Relaxed structures from a DFT study of B on Be's site in BeO (P63mc)

They can include metastable forms, forms that only their symmetry keeps from distorting, and reference structures, such as a clean host or a free molecule. Many lattices were held, and may come from another functional. Learned potentials proposed many of the starting structures, and made any amorphous part.

A supercell with the defect (1 B, 51 Be and 52 O atoms, charge -3), relaxed in r2SCAN:
104
Lattice="2.6907 -9.321 0 -9.4176 2.3303 0 0 -4.6605 -8.7411" pbc="T T T"
Be -2.684 -12.428 -8.722
Be -4.038 -10.082 -8.719
Be -1.316 -10.099 -8.717
Be -5.392 -7.76 -8.737
Be -2.676 -7.725 -8.686
Be -4.042 -5.417 -8.678
O 0.075 -7.874 -7.207
O -1.286 -5.364 -7.194
O -7.988 -3.059 -7.194
O -6.701 -10.095 -7.097
O -4.017 -10.062 -7.081
O -1.338 -10.085 -7.051
O 1.392 -10.138 -7.097
O -5.367 -7.764 -7.089
O -2.644 -7.755 -7.062
O -6.722 -5.43 -7.124
O -4.131 -5.373 -7.113
O -5.358 -3.065 -7.093
O -2.673 -3.12 -7.071
Be 0.018 -10.88 -6.579
Be 0.038 -6.341 -6.623
Be -5.352 -6.185 -6.562
Be -6.687 -3.881 -6.581
Be -4.014 -3.908 -6.568
Be -1.338 -3.901 -6.575
Be -8.049 -1.565 -6.593
Be -2.661 -10.85 -6.543
Be -6.708 -8.556 -6.544
Be 1.392 -8.583 -6.517
Be -3.998 -8.499 -6.539
Be -1.283 -8.504 -6.485
Be -2.077 -6.405 -6.221
O 0.712 -6.51 -5.21
O 1.537 -8.73 -4.974
O 0.013 -10.885 -4.901
O -6.693 -8.645 -4.897
O -4.054 -8.558 -4.89
O -1.419 -8.558 -4.876
B -0.612 -6.719 -4.913
O -5.397 -6.236 -4.903
O -6.504 -3.882 -4.93
O -3.992 -3.863 -4.886
O -1.353 -3.931 -4.891
O -8.031 -1.593 -4.94
O -5.355 -1.538 -4.889
O -2.916 -6.203 -4.811
Be -7.857 -3.151 -4.452
Be 1.369 -10.115 -4.382
Be -5.398 -7.783 -4.384
Be -6.763 -5.484 -4.418
Be -4.146 -5.413 -4.361
Be 0.012 -3.187 -4.381
Be -5.293 -3.08 -4.365
Be -2.673 -3.097 -4.371
Be -6.71 -0.781 -4.386
Be -1.301 -10.042 -4.349
Be -2.709 -7.765 -4.318
Be -1.616 -5.45 -4.211
Be -0.187 -6.337 -2.94
O -8.098 -3.143 -2.84
O 1.345 -10.123 -2.713
O -5.396 -7.773 -2.723
O -2.725 -7.764 -2.676
O -6.752 -5.44 -2.739
O -4.104 -5.414 -2.68
O -5.39 -3.099 -2.705
O -2.711 -3.085 -2.705
O -0.012 -3.142 -2.726
O -6.741 -0.793 -2.735
O -4.049 -0.783 -2.699
O -0.026 -7.812 -2.553
O -1.501 -5.366 -2.604
Be -4.05 -8.559 -2.186
Be -1.331 -8.529 -2.163
Be 1.294 -8.52 -2.215
Be -5.426 -6.203 -2.192
Be -6.779 -3.905 -2.214
Be -4.054 -3.869 -2.16
Be -8.098 -1.621 -2.226
Be -5.385 -1.553 -2.18
Be -0.012 -1.57 -2.2
Be -2.702 -1.537 -2.172
Be -2.757 -6.209 -2.119
Be -1.38 -3.869 -2.135
O -5.387 -6.198 -0.551
O -6.729 -3.888 -0.558
O -8.056 -1.587 -0.594
O 0.013 -1.568 -0.566
O -6.726 0.763 -0.556
O -1.37 -8.544 -0.507
O 1.366 -8.537 -0.541
O -2.722 -6.211 -0.493
O -4.032 -3.865 -0.511
O -1.362 -3.859 -0.519
O -5.39 -1.562 -0.543
O -2.698 -1.539 -0.531
O -0.015 -6.193 -0.383
Be -0.003 -7.726 -0.043
Be 1.31 -5.47 -0.004
Be -6.738 -5.437 -0.009
Be 0.023 -3.147 -0.041
Be -6.732 -0.792 -0.009
Be -1.348 -0.751 -0.026
Be -8.059 1.559 -0.033

A supercell with the defect (1 B, 51 Be and 52 O atoms, charge -3), relaxed in HSE06:
104
Lattice="2.6907 -9.321 0 -9.4176 2.3303 0 0 -4.6605 -8.7411" pbc="T T T"
Be -2.686 -12.426 -8.721
Be -4.038 -10.081 -8.72
Be -1.318 -10.097 -8.713
Be -5.392 -7.76 -8.737
Be -2.677 -7.726 -8.689
Be -4.046 -5.416 -8.679
O 0.077 -7.873 -7.21
O -1.282 -5.368 -7.188
O -7.99 -3.06 -7.19
O -6.701 -10.094 -7.097
O -4.018 -10.061 -7.081
O 1.394 -10.137 -7.097
O -5.366 -7.763 -7.088
O -2.645 -7.756 -7.064
O -6.722 -5.429 -7.126
O -4.136 -5.369 -7.115
O -5.359 -3.061 -7.091
O -2.673 -3.12 -7.069
O -1.338 -10.079 -7.046
Be 0.02 -10.878 -6.58
Be 0.033 -6.343 -6.614
Be -5.356 -6.183 -6.563
Be -6.691 -3.88 -6.581
Be -4.018 -3.905 -6.568
Be -1.337 -3.901 -6.572
Be -8.048 -1.565 -6.593
Be -2.661 -10.846 -6.542
Be -6.706 -8.556 -6.543
Be 1.395 -8.582 -6.521
Be -3.998 -8.499 -6.54
Be -1.279 -8.492 -6.492
Be -2.081 -6.408 -6.224
O 0.697 -6.525 -5.205
O 1.546 -8.736 -4.977
O 0.016 -10.883 -4.901
O -6.689 -8.647 -4.897
O -4.047 -8.556 -4.89
O -1.39 -8.529 -4.871
B -0.633 -6.775 -4.913
O -5.396 -6.234 -4.903
O -6.51 -3.879 -4.931
O -3.996 -3.86 -4.886
O -1.351 -3.935 -4.892
O -8.03 -1.594 -4.941
O -5.349 -1.527 -4.888
O -2.919 -6.199 -4.816
Be -7.868 -3.159 -4.457
Be 1.376 -10.12 -4.382
Be -5.395 -7.781 -4.384
Be -6.762 -5.483 -4.418
Be -4.147 -5.407 -4.36
Be 0.013 -3.189 -4.382
Be -5.296 -3.075 -4.366
Be -2.672 -3.098 -4.372
Be -6.71 -0.78 -4.386
Be -1.293 -10.035 -4.348
Be -2.708 -7.753 -4.315
Be -1.614 -5.461 -4.222
Be -0.192 -6.345 -2.949
O -8.102 -3.145 -2.844
O 1.347 -10.123 -2.712
O -5.395 -7.772 -2.724
O -2.724 -7.763 -2.675
O -6.751 -5.44 -2.739
O -4.102 -5.413 -2.681
O -5.391 -3.097 -2.707
O -2.711 -3.085 -2.706
O -0.011 -3.141 -2.727
O -6.742 -0.792 -2.736
O -4.048 -0.78 -2.7
O -1.497 -5.367 -2.613
O -0.025 -7.813 -2.539
Be -4.05 -8.558 -2.186
Be -1.332 -8.529 -2.156
Be 1.297 -8.522 -2.208
Be -5.425 -6.203 -2.192
Be -6.781 -3.904 -2.217
Be -4.054 -3.868 -2.162
Be -8.098 -1.622 -2.229
Be -5.385 -1.552 -2.182
Be -0.01 -1.57 -2.2
Be -2.7 -1.536 -2.172
Be -2.754 -6.207 -2.122
Be -1.38 -3.87 -2.139
O -5.386 -6.199 -0.55
O -6.729 -3.889 -0.559
O -8.055 -1.588 -0.596
O 0.013 -1.568 -0.567
O -6.726 0.764 -0.556
O -1.372 -8.544 -0.504
O 1.367 -8.539 -0.537
O -2.72 -6.209 -0.494
O -4.033 -3.865 -0.512
O -1.362 -3.86 -0.521
O -5.39 -1.562 -0.546
O -2.698 -1.538 -0.531
O -0.016 -6.194 -0.372
Be -0.003 -7.728 -0.037
Be 1.312 -5.47 -0.001
Be -6.737 -5.437 -0.007
Be 0.025 -3.147 -0.045
Be -6.732 -0.792 -0.011
Be -1.346 -0.754 -0.023
Be -8.06 1.559 -0.031

A supercell with the defect (1 B, 51 Be and 52 O atoms, charge -3), relaxed in PBEsol:
104
Lattice="2.6907 -9.321 0 -9.4176 2.3303 0 0 -4.6605 -8.7411" pbc="T T T"
Be -2.687 -12.424 -8.718
Be -4.04 -10.081 -8.72
Be -1.318 -10.093 -8.718
Be -5.393 -7.759 -8.736
Be -2.679 -7.727 -8.694
Be -4.041 -5.419 -8.677
O 0.084 -7.87 -7.217
O -1.282 -5.366 -7.188
O -7.995 -3.063 -7.179
O -6.7 -10.092 -7.097
O -4.019 -10.061 -7.079
O 1.395 -10.134 -7.102
O -5.366 -7.762 -7.086
O -2.653 -7.756 -7.07
O -6.716 -5.428 -7.123
O -4.115 -5.378 -7.106
O -5.357 -3.06 -7.088
O -2.672 -3.115 -7.075
O -1.336 -10.069 -7.047
Be 0.021 -10.872 -6.584
Be 0.016 -6.344 -6.594
Be -5.353 -6.183 -6.557
Be -6.694 -3.879 -6.575
Be -4.014 -3.902 -6.566
Be -1.335 -3.898 -6.573
Be -8.049 -1.566 -6.589
Be -2.659 -10.84 -6.543
Be -6.706 -8.554 -6.542
Be 1.396 -8.579 -6.52
Be -4 -8.499 -6.54
Be -1.274 -8.468 -6.502
Be -2.109 -6.4 -6.238
O 0.692 -6.56 -5.186
O 1.539 -8.745 -4.974
O 0.018 -10.884 -4.904
O -6.685 -8.652 -4.896
O -4.038 -8.551 -4.889
O -1.349 -8.494 -4.864
B -0.665 -6.849 -4.902
O -5.404 -6.23 -4.901
O -6.511 -3.872 -4.93
O -3.997 -3.854 -4.888
O -1.347 -3.94 -4.897
O -8.029 -1.596 -4.939
O -5.338 -1.508 -4.888
O -2.936 -6.192 -4.822
Be -7.882 -3.165 -4.456
Be 1.381 -10.131 -4.379
Be -5.395 -7.777 -4.384
Be -6.775 -5.474 -4.418
Be -4.159 -5.395 -4.354
Be 0.016 -3.195 -4.382
Be -5.294 -3.062 -4.364
Be -2.667 -3.102 -4.372
Be -6.709 -0.777 -4.384
Be -1.276 -10.026 -4.346
Be -2.708 -7.734 -4.311
Be -1.605 -5.476 -4.243
Be -0.193 -6.351 -2.95
O -8.109 -3.147 -2.839
O 1.349 -10.127 -2.713
O -5.393 -7.771 -2.724
O -2.724 -7.763 -2.674
O -6.752 -5.439 -2.741
O -4.103 -5.41 -2.681
O -5.394 -3.095 -2.708
O -2.711 -3.084 -2.709
O -0.01 -3.141 -2.728
O -6.742 -0.791 -2.735
O -4.047 -0.78 -2.701
O -1.494 -5.366 -2.62
O -0.023 -7.824 -2.543
Be -4.051 -8.558 -2.184
Be -1.335 -8.531 -2.154
Be 1.303 -8.528 -2.21
Be -5.427 -6.203 -2.191
Be -6.783 -3.902 -2.217
Be -4.054 -3.866 -2.162
Be -8.098 -1.624 -2.23
Be -5.386 -1.55 -2.18
Be -0.007 -1.573 -2.202
Be -2.699 -1.536 -2.173
Be -2.753 -6.204 -2.125
Be -1.378 -3.869 -2.144
O -6.727 -3.887 -0.56
O -8.051 -1.586 -0.598
O 0.014 -1.567 -0.568
O -6.726 0.766 -0.552
O -1.373 -8.546 -0.503
O 1.37 -8.54 -0.54
O -5.385 -6.199 -0.548
O -2.719 -6.207 -0.494
O -4.034 -3.864 -0.514
O -1.363 -3.858 -0.524
O -5.386 -1.559 -0.543
O -2.697 -1.538 -0.533
O -0.016 -6.191 -0.392
Be 0.028 -3.143 -0.051
Be -0.001 -7.728 -0.045
Be 1.313 -5.467 -0.007
Be -6.736 -5.435 -0.006
Be -6.731 -0.79 -0.008
Be -1.342 -0.755 -0.026
Be -8.062 1.558 -0.025

A supercell with the defect (1 B, 51 Be and 52 O atoms, charge -3), relaxed in RPBE:
104
Lattice="2.6907 -9.321 0 -9.4176 2.3303 0 0 -4.6605 -8.7411" pbc="T T T"
Be -2.686 -12.425 -8.719
Be -4.039 -10.082 -8.72
Be -1.317 -10.094 -8.719
Be -5.393 -7.76 -8.736
Be -2.679 -7.728 -8.693
Be -4.04 -5.419 -8.676
O 0.083 -7.87 -7.215
O -1.283 -5.367 -7.187
O -7.996 -3.063 -7.18
O -6.7 -10.093 -7.096
O -4.018 -10.061 -7.079
O 1.394 -10.134 -7.101
O -5.366 -7.762 -7.086
O -2.654 -7.755 -7.069
O -6.717 -5.428 -7.122
O -4.111 -5.381 -7.105
O -5.357 -3.062 -7.089
O -2.671 -3.116 -7.074
O -1.335 -10.07 -7.048
Be 0.02 -10.874 -6.583
Be 0.014 -6.342 -6.596
Be -5.351 -6.183 -6.558
Be -6.694 -3.879 -6.576
Be -4.014 -3.904 -6.567
Be -1.335 -3.899 -6.573
Be -8.049 -1.566 -6.59
Be -2.658 -10.841 -6.543
Be -6.706 -8.554 -6.543
Be 1.394 -8.58 -6.518
Be -3.999 -8.5 -6.54
Be -1.274 -8.469 -6.498
Be -2.102 -6.403 -6.233
O 0.691 -6.546 -5.184
O 1.529 -8.74 -4.97
O 0.019 -10.886 -4.903
O -6.687 -8.65 -4.896
O -4.039 -8.552 -4.889
O -1.355 -8.507 -4.863
B -0.665 -6.832 -4.904
O -5.406 -6.231 -4.902
O -6.51 -3.874 -4.929
O -3.996 -3.855 -4.888
O -1.345 -3.943 -4.897
O -8.029 -1.595 -4.938
O -5.34 -1.513 -4.888
O -2.936 -6.193 -4.823
Be -7.878 -3.16 -4.451
Be 1.379 -10.128 -4.379
Be -5.395 -7.778 -4.384
Be -6.776 -5.475 -4.418
Be -4.16 -5.396 -4.355
Be 0.016 -3.195 -4.382
Be -5.294 -3.064 -4.364
Be -2.666 -3.103 -4.372
Be -6.708 -0.777 -4.384
Be -1.279 -10.031 -4.346
Be -2.704 -7.738 -4.313
Be -1.608 -5.476 -4.238
Be -0.195 -6.353 -2.962
O -8.11 -3.146 -2.836
O 1.349 -10.126 -2.713
O -5.393 -7.771 -2.724
O -2.723 -7.763 -2.675
O -6.752 -5.439 -2.74
O -4.103 -5.411 -2.68
O -5.394 -3.095 -2.707
O -2.71 -3.085 -2.709
O -0.01 -3.141 -2.728
O -6.742 -0.792 -2.735
O -4.047 -0.781 -2.701
O -0.022 -7.823 -2.552
O -1.491 -5.368 -2.617
Be -4.051 -8.558 -2.185
Be -1.333 -8.531 -2.157
Be 1.302 -8.527 -2.212
Be -5.427 -6.203 -2.191
Be -6.784 -3.902 -2.216
Be -4.054 -3.866 -2.161
Be -8.098 -1.624 -2.229
Be -5.386 -1.55 -2.18
Be -0.007 -1.572 -2.202
Be -2.699 -1.537 -2.172
Be -2.752 -6.205 -2.125
Be -1.377 -3.869 -2.143
O -6.727 -3.887 -0.56
O -8.051 -1.586 -0.597
O 0.014 -1.567 -0.568
O -6.726 0.765 -0.553
O -1.371 -8.546 -0.504
O 1.369 -8.539 -0.54
O -5.385 -6.199 -0.549
O -2.718 -6.207 -0.494
O -4.033 -3.864 -0.513
O -1.362 -3.858 -0.523
O -5.386 -1.559 -0.542
O -2.697 -1.538 -0.532
O -0.016 -6.192 -0.397
Be 0.027 -3.143 -0.05
Be -0.001 -7.727 -0.045
Be 1.312 -5.468 -0.008
Be -6.737 -5.435 -0.006
Be -6.731 -0.79 -0.008
Be -1.343 -0.755 -0.026
Be -8.062 1.558 -0.026
